Simulation summary

## second transition state in the aqueous cleavage of the Si-O bond of SiH2(OSiH3)-OSiH3 (a cluster model of hydrogen silsesquioxane) by acid hydrolysis with H3O⁺, 3 further explicit waters, etchant at 1 mol/L, associative path; at this point: Si-O breaks and H transfer
ωB97M-V/SMD//B3LYP-D4 results
Wiberg index of the scissile Si–O bond to the leaving group: 0.29
intrinsic atomic orbital (IAO) charge on the Si center: 1.35 e
IAO partial charge of the leaving oxygen atom: -0.85 e

## third transition state in the aqueous cleavage of the Si-O bond of Si(OSiH3)F2-OSiH3 (a cluster model of SiO2) by HF with H3O⁺, 3 further explicit waters, etchant at 1 mol/L, its parts already together, associative path; at this point: Si-O breaks
ωB97M-V/SMD//B3LYP-D4 results
Wiberg index of the scissile Si–O bond to the leaving group: 0.22
intrinsic atomic orbital (IAO) charge on the Si center: 2.07 e
IAO partial charge of the leaving oxygen atom: -0.86 e

## first transition state in the aqueous cleavage of the Si-O bond of Si(OH)2F-OSi(OH)3 (a cluster model of SiO2) by H2O2 (keeping its O-O bond), 3 further explicit waters, etchant at 1 mol/L, associative path; at this point: Si-O forms and H transfer
ωB97M-V/SMD//B3LYP-D4 results
Wiberg index of the scissile Si–O bond to the leaving group: 0.66
intrinsic atomic orbital (IAO) charge on the Si center: 1.93 e
IAO partial charge of the leaving oxygen atom: -1.02 e
Wiberg bond index of the forming Si–O bond: 0.36

## second intermediate in the aqueous cleavage of the Si-O bond of SiF3-OSi(NH2)3 (a cluster model of silicon oxynitride) by water, 3 further explicit waters, in pure water, associative path; at this point: adduct
ωB97M-V/SMD//B3LYP-D4 results
Wiberg index of the scissile Si–O bond to the leaving group: 0.66
intrinsic atomic orbital (IAO) charge on the Si center: 2.00 e
IAO partial charge of the leaving oxygen atom: -1.01 e

## third transition state in the aqueous cleavage of the Si-O bond of Si(OH)3-OSn(OH)3 (a cluster model of a silicate of Sn) by HF2⁻, 3 further explicit waters, etchant at 1 mol/L, associative path; at this point: 3 H transfers
ωB97M-V/SMD//B3LYP-D4 results
Wiberg index of the scissile Si–O bond to the leaving group: 0.73
intrinsic atomic orbital (IAO) charge on the Si center: 1.90 e
IAO partial charge of the leaving oxygen atom: -1.01 e

## second transition state in the aqueous cleavage of the Si-O bond of Si(CH3)2(OH)-OSiH3 (a cluster model of a low-k organosilicate) by OH⁻, 3 further explicit waters, etchant at 1 mol/L, associative path; at this point: Si-O breaks
ωB97M-V/SMD//B3LYP-D4 results
Wiberg index of the scissile Si–O bond to the leaving group: 0.22
intrinsic atomic orbital (IAO) charge on the Si center: 1.67 e
IAO partial charge of the leaving oxygen atom: -1.06 e

## second intermediate in the aqueous cleavage of the Si-O bond of Si(OSiH3)2F-OSiH3 (a cluster model of SiO2) by water (helped by NH3), 3 further explicit waters, etchant at 1 mol/L, associative path; at this point: adduct
ωB97M-V/SMD//B3LYP-D4 results
Wiberg index of the scissile Si–O bond to the leaving group: 0.69
intrinsic atomic orbital (IAO) charge on the Si center: 1.91 e
IAO partial charge of the leaving oxygen atom: -1.02 e

## second intermediate in the aqueous cleavage of the Si-O bond of SiF3-OGe(OH)3 (a cluster model of SiGe's oxide) by water (helped by H3PO4), 3 further explicit waters, etchant at 1 mol/L, associative path; at this point: adduct
ωB97M-V/SMD//B3LYP-D4 results
Wiberg index of the scissile Si–O bond to the leaving group: 0.58
intrinsic atomic orbital (IAO) charge on the Si center: 1.95 e
IAO partial charge of the leaving oxygen atom: -0.98 e

## third TS in the Si-O bond-breaking reaction between OH⁻(aq) and the SiO2 model cluster SiF3-OSi(OSiH3)3, 3 further explicit waters, etchant at 1 mol/L, associative path; at this point: Si-O breaks and 3 H transfers
ωB97M-V/SMD//B3LYP-D4 results
Wiberg index of the scissile Si–O bond to the leaving group: 0.44
intrinsic atomic orbital (IAO) charge on the Si center: 1.91 e
IAO partial charge of the leaving oxygen atom: -0.98 e

## fourth transition state in the aqueous cleavage of the Si-O bond of Si(OH)F2-OSiH3 (a cluster model of SiO2) by water (helped by H3PO4), 3 further explicit waters, etchant at 1 mol/L, associative path; at this point: Si-O breaks
ωB97M-V/SMD//B3LYP-D4 results
Wiberg index of the scissile Si–O bond to the leaving group: 0.23
intrinsic atomic orbital (IAO) charge on the Si center: 2.00 e
IAO partial charge of the leaving oxygen atom: -0.87 e

## second intermediate in the aqueous cleavage of the Si-O bond of SiF3-OGe(OH)3 (a cluster model of SiGe's oxide) by acid hydrolysis with H3O⁺, 3 further explicit waters, etchant at 1 mol/L, associative path; at this point: adduct
ωB97M-V/SMD//B3LYP-D4 results
Wiberg index of the scissile Si–O bond to the leaving group: 0.68
intrinsic atomic orbital (IAO) charge on the Si center: 2.01 e
IAO partial charge of the leaving oxygen atom: -0.97 e

## intermediate in the aqueous cleavage of the Si-O bond of Si(OSiH3)2(SiH3)-OSiH3 (a cluster model of silicon's native oxide) by F⁻, 3 further explicit waters, etchant at 1 mol/L, associative path; at this point: adduct
ωB97M-V/SMD//B3LYP-D4 results
Wiberg index of the scissile Si–O bond to the leaving group: 0.68
intrinsic atomic orbital (IAO) charge on the Si center: 1.53 e
IAO partial charge of the leaving oxygen atom: -1.00 e
Si-F Wiberg bond order (new bond): 0.41